{"formula": "triclinic lithium silver nickel chloride (Li2AgNiCl6)", "sg": "P1, #1", "xc": "r²SCAN+U", "mean Bader basin volume (Li) [Å³]": 3.7, "mean Bader basin volume (Ag) [Å³]": 17.0, "mean Bader basin volume (Ni) [Å³]": 10.2, "mean Bader basin volume (Cl) [Å³]": 27.6}